Formula & Space group & Functional & Remark & Result \\
\hline
tetragonal Sc₄RuAg & P4/mmm & r²SCAN & - & shortest Sc–Ru bond length 2.76 Å; shortest Sc–Ag bond length 2.96 Å \\
BaPdGa & Pbcm & r²SCAN & - & barium 5d density of states at the Fermi energy per eV per barium atom 0.48; palladium 4d density of states at the Fermi energy per eV per palladium atom 0.12; gallium 4s density of states at the Fermi energy per eV per gallium atom 0.041; gallium 4p density of states at the Fermi energy per eV per gallium atom 0.41 \\
Hf2Cu2Be15 & R-3m & r²SCAN & - & ε1 at 633 nm -4.2; ε2 at 633 nm 16 \\
spinel cobalt(II,III) oxide & - & r2SCAN+U shifted to the HSE06 gap & - & direct absorption onset at α = 10 μm⁻¹ 3.56 eV; direct optical absorption coefficient α at λ = 589 nm 0.00 per μm; ideal PCE at 0.5 μm absorber thickness (direct transitions only) 1.4 % \\
monoclinic FeCo₄Ge & C2/m & r²SCAN & - & magnetic moment at the Fe site 3.02 μ_B \\
monoclinic Ti₃W & P2₁/m & r²SCAN & - & K0 137 GPa \\
YCu6O8Br & Fm-3m & r²SCAN & - & heat of formation -1.3 eV atom⁻¹ \\
orthorhombic CsGdMgS₃ & Cmcm & r2SCAN+rVV10 & - & density of states effective mass for electrons 12 m_e; Nc at 300 K 9.8e+20 cm⁻³; ΔE to next CB (same spin) 0.00 eV; effective mass of holes 3.6 m_e; density of states effective mass of holes 7.4 m_e; valence-band effective DOS at 300 K 5.1e+20 cm⁻³ \\
triclinic Mg₄TiN₄ & P1̄ & r²SCAN & - & second-order elastic constant C24 -7.7 GPa; second-order elastic constant C25 -7.0 GPa; second-order elastic constant C26 -4.0 GPa; second-order elastic constant C34 10.4 GPa; second-order elastic constant C35 2.2 GPa; second-order elastic constant C36 26.3 GPa \\
rhombohedral BiSiTe₃ & R3̄ & r2SCAN+rVV10 & - & energy spacing of the two uppermost valence bands 0.77 eV \\
CsCu3TiS4 & P21/m & r²SCAN & - & number of 5p electrons per cesium atom in filled states 6.0; centre of gravity of the occupied Cs 5p states with respect to the top of the valence band -8.36 eV; number of 3d electrons per copper atom in filled states 9.7; centre of gravity of the occupied Cu 3d states with respect to the top of the valence band -2.20 eV; number of 3d electrons per titanium atom in filled states 2.8; centre of gravity of the occupied Ti 3d states with respect to the top of the valence band -2.78 eV \\
Cs3PbCe3Te8 & R-3m & HSE & - & theoretical band gap in one spin channel 2.44 eV \\
tetragonal CaLa₂Pd₄Ge₃ & P4̄m2 & r²SCAN & - & spectral width of the hyperbolic regime 0.00 eV; mean interband ε″ (800–2500 nm) 30 \\
orthorhombic RbErZnS₃ & Cmcm & r2SCAN+rVV10 & - & volume 25 A^3/atom \\
triclinic KCuI₂Br₆ & P1̄ & r2SCAN+rVV10 shifted to the HSE06 gap & - & theoretical optical absorption onset relative to Eg 0.18 eV; direct absorption onset at α = 10 μm⁻¹ 0.87 eV; ideal PCE at 0.5 μm absorber thickness (direct transitions only) 14.1 % \\
Ti2Ni2Ga & P42/mnm & r²SCAN & - & ρλ product along the least favorable axis 26.6 ×10⁻¹⁶ Ω m² \\
monoclinic USc₂NbC₄ & P2/m & r²SCAN & - & optical absorption per unit volume of a small spherical particle in water between 400 and 700 nm 12 μm²/μm³; optical absorption per unit volume of a small spherical particle in water between 700 and 1350 nm 4.3 μm²/μm³ \\
monoclinic Tl₂CaMgCl₆ & C2/m & r2SCAN+rVV10 & - & me* (5° from a*) 0.37 m_e; electron effective mass along b 0.58 m_e; electron mass 5° off the c-axis 0.70 m_e \\
trigonal K₃Cr(AsO₄)₂ & P3̄m1 & r2SCAN+U & - & heat of formation -1.9 eV atom⁻¹ \\
tetragonal FeNiPd & I4mm & r²SCAN & - & K0 188 GPa \\
monoclinic KAgMgS₂ & P2/c & r2SCAN+rVV10 & - & mean K Bader volume 22.9 Å^3; mean Ag Bader volume 23.9 Å^3; mean Mg Bader volume 6.0 Å^3; mean S Bader volume 34.9 Å^3 \\
CsMnInF6 & Imma & r2SCAN+U & - & me* 0.61 m_e \\
rhombohedral KGdNb₆Cl₁₈ & R3 & r2SCAN+rVV10 & - & potassium electric field gradient (Vzz) 0.22 ×10²¹ V/m²; ηQ(K) 0.00; K NQCC (absolute value) 0.323 MHz; max. NQR freq. (K) 0.161 MHz; gadolinium electric field gradient (Vzz) -0.97 ×10²¹ V/m²; ηQ(Gd) 0.00 \\
Ba2TaMoO6 & Fm-3m & r2SCAN+U & - & shortest Ta–O bond length 1.99 Å; shortest Mo–O bond length 2.12 Å; shortest Ba–O bond length 2.91 Å \\
Ba4TiAs4 & P-43n & r2SCAN+rVV10 & - & mean Ba Bader volume 30.2 Å^3; mean Ti Bader volume 11.5 Å^3; mean As Bader volume 43.1 Å^3 \\
hexagonal BaLa₂Ga₆ & P6/mmm & r²SCAN & - & barium electric field gradient (Vzz) 0.52 ×10²¹ V/m²; ηQ(Ba) 0.00; Ba NQCC (absolute value) 2.98 MHz; max. NQR freq. (Ba) 1.49 MHz; lanthanum electric field gradient (Vzz) 2.29 ×10²¹ V/m²; ηQ(La) 0.00 \\
monoclinic TlReBr₆ & C2/c & HSE & - & theoretical band gap in one spin channel 1.59 eV \\
cubic V₆AuGe & Pm3̄ & r²SCAN & - & ωp 1.85 eV; rms Fermi velocity ⟨v_F²⟩^(1/2) 1.25 ×10⁵ m/s; bulk resistivity × electron mean free path 19.2 ×10⁻¹⁶ Ω m² \\
tetragonal BaIrInGe & P4/nmm & r²SCAN & - & barium 5d density of states at the Fermi energy per eV per barium atom 0.28; iridium 5d density of states at the Fermi energy per eV per iridium atom 0.12; indium 5s density of states at the Fermi energy per eV per indium atom 0.055; indium 5p density of states at the Fermi energy per eV per indium atom 0.42; germanium 4s density of states at the Fermi energy per eV per germanium atom 0.005; germanium 4p density of states at the Fermi energy per eV per germanium atom 0.092 \\
Rh4IrPd & P4/mmm & r²SCAN & - & shortest Rh–Rh distance 2.68 Å; shortest Rh–Ir bond length 2.69 Å; shortest Pd–Pd distance 2.70 Å \\
hexagonal AmTiSi₃O₉ & P6̄c2 & r2SCAN+U & - & americium 6d density of states at the Fermi energy per eV per americium atom 0.011; americium 5f density of states at the Fermi energy per eV per americium atom 3.45; titanium 3d density of states at the Fermi energy per eV per titanium atom 0.78; silicon 3p density of states at the Fermi energy per eV per silicon atom 0.011; oxygen 2p density of states at the Fermi energy per eV per oxygen atom 0.022 \\
tetragonal DyPS₄ & I4₁/acd & HSE & 4f levels left out & theoretical band-gap energy 3.2 eV \\